First-principles data

LAK on r²SCAN geometries run on amorphous InGaZnO4, O atom (bonded to 1 In, 2 Ga and 1 Zn; 2.76 Å from the defect) at an O vacancy (charge +2; the missing O was bonded to 2 In and 1 Zn; nearest metals Zn at 2.1 Å, In at 2.2 Å, In at 2.4 Å, Ga at 3.1 Å and Ga at 3.4 Å) (remark: such values missed their lab check; a learned potential made the glass) finished: ¹⁷O C_Q = 2.05 MHz